Computed values

At the r²SCAN level, the H-O pair (interstitial H and interstitial O) in Cu (#225) (108-site cell, pair separation 5.08 Å, no common host neighbours, H with 6 and O with 6 Cu neighbours) shows a V_rel(pair) − ΣV_rel(isolated defects) of -0.1 Å3, a greatest distance moved by a host atom of 0.19 Å, a q_Bader(H) of -0.28 e, a shortest H-Cu interatomic distance of 1.81 Å, a q_Bader(O) of -1.14 e and a shortest O-Cu interatomic distance of 1.96 Å.